alpha-quartz O2Si, Y substituting for Si (Y(Si)), net spin 1 μB at charge 0 and 0 μB at charge -1; HISS (remark: it has rearranged away from the named sites; one vibration describes it poorly; such values missed their lab check); Huang Rhys factor (charge 0, from the geometry of charge -1) 57; effective phonon energy (charge 0, along the 0/-1 configuration coordinate) 22 meV; Huang Rhys factor (charge -1, from the geometry of charge 0) 110; effective phonon energy (charge -1, along the 0/-1 configuration coordinate) 25 meV; emission width at 0 K (electron capture at charge 0) 0.53 eV
monoclinic HfO2, In–vacancy complex (In(Hf)–V(O)), on the O site with 3 Hf neighbours at a mean 2.08 Å, net spin 1 μB at charge 0 and 0 μB at charge -1; r2SCAN meta-GGA (remark: one charge is never the lowest (negative U); one vibration describes it poorly; such values missed their lab check); Huang Rhys factor (charge 0, from the geometry of charge -1) 67; effective phonon energy (charge 0, along the 0/-1 configuration coordinate) 17 meV; Huang Rhys factor (charge -1, from the geometry of charge 0) 69; effective phonon energy (charge -1, along the 0/-1 configuration coordinate) 17 meV; emission width at 0 K (electron capture at charge 0) 0.43 eV